Computed values

1. BaP3 (space group No. 12): r2SCAN donor level depth EC − ED (hydrogenic model) 39.2 meV, donor Bohr radius 12.9 Å, static permittivity εs in the screened Coulomb potential of a point charge 14.3
2. Ga2BeS4 (space group No. 121): r2SCAN donor level depth EC − ED (hydrogenic model) 55.3 meV, donor Bohr radius 15.2 Å, static permittivity εs in the screened Coulomb potential of a point charge 8.6
3. Zn5Te4Se (space group P3m1): r2SCAN+rVV10 donor level depth EC − ED (hydrogenic model) 26.5 meV, donor Bohr radius 26.9 Å, static permittivity εs in the screened Coulomb potential of a point charge 10.0
4. AlSbO3 (space group No. 160): r2SCAN donor level depth EC − ED (hydrogenic model) 28.7 meV, donor Bohr radius 15.7 Å, static permittivity εs in the screened Coulomb potential of a point charge 15.9
5. GaZn2AgO4 (space group No. 31): r2SCAN donor level depth EC − ED (hydrogenic model) 33.4 meV, donor Bohr radius 22.3 Å, static permittivity εs in the screened Coulomb potential of a point charge 9.6
6. ordered W0.875Mo0.125Se2 (space group No. 187): r2SCAN+rVV10 donor level depth EC − ED (hydrogenic model) 72.4 meV, donor Bohr radius 8.7 Å, static permittivity εs in the screened Coulomb potential of a point charge 11.4
7. Zn2Cd3Se4S (space group No. 44): r2SCAN+rVV10 donor level depth EC − ED (hydrogenic model) 18.2 meV, donor Bohr radius 41.2 Å, static permittivity εs in the screened Coulomb potential of a point charge 9.6
8. wurtzite MgSe: r2SCAN+rVV10 donor level depth EC − ED (hydrogenic model) 73.6 meV, donor Bohr radius 14.7 Å, static permittivity εs in the screened Coulomb potential of a point charge 6.7
9. HgMg2Se3 (space group No. 9): r2SCAN+rVV10 donor level depth EC − ED (hydrogenic model) 27.9 meV, donor Bohr radius 26.0 Å, static permittivity εs in the screened Coulomb potential of a point charge 10.0
10. Ga2Ca3P4 (space group No. 15): r2SCAN donor level depth EC − ED (hydrogenic model) 21.7 meV, donor Bohr radius 17.9 Å, static permittivity εs in the screened Coulomb potential of a point charge 18.3
11. ZnBaS2 (space group No. 62): r2SCAN donor level depth EC − ED (hydrogenic model) 32.0 meV, donor Bohr radius 13.2 Å, static permittivity εs in the screened Coulomb potential of a point charge 17.2
12. CdBeGe2P4 (space group No. 82): r2SCAN donor level depth EC − ED (hydrogenic model) 26.4 meV, donor Bohr radius 22.4 Å, static permittivity εs in the screened Coulomb potential of a point charge 12.1